First-principles data

At the r2SCAN level, SrAgMnAs₂ (space group #119) shows a net magnetic moment μ of 0.80 μ_B/atom.

When RuSi (phase not stated) is measured, the formation enthalpy is -15.9 kcal/mol (298 K). According to PBEsol, RuSi (space group #194) (initial structure: wurtzite) has an E_form of 0.00 eV/atom.

According to PBE, ordered Hf₀.₅Zr₀.₅O₂ (space group #115) (uniaxially strained by +3% along [001]) has a one-third of the trace of the high-frequency dielectric tensor of 5.186, a n_∞ (orientational average) of 2.277 and an optical birefringence (extraordinary minus ordinary) of -0.138.

At the PET-OMat-S (machine-learned potential) level, Li₂Se (space group #225) shows an incompressibility of 39 GPa.

According to PBEsol, ScBN₂ (space group #123) has a V/N of 9.1 A^3/atom.

At the PBE+D3(BJ) level, ZrSnS₂Se₂ (space group #156) (uniaxially strained by +1% along [11̄00]) shows an elastic strain energy of 0.782 meV/atom and an applied uniaxial stress (σ > 0 for tension) of 1.088 GPa.

At the PBEsol level, Fe2GeS2Se (space group Pc) (-2.4% uniaxial strain along [001], other dimensions held) (remark: doubtful) shows a hole conductivity effective mass (directional harmonic mean) of 0.571 m_e.

According to EAM (force field), PtPdAu₂ (space group #10) has an isotropic shear modulus μ (Hill approximation) of 37.10 GPa, a Hill-averaged Young's modulus of 104.5 GPa, a Poisson's ratio (Voigt–Reuss–Hill average) of 0.408, a longitudinal acoustic velocity (polycrystalline average) of 3.620 km/s, a polycrystalline transverse sound velocity of 1.426 km/s and an elastic Debye temperature θ_D of 191.6 K.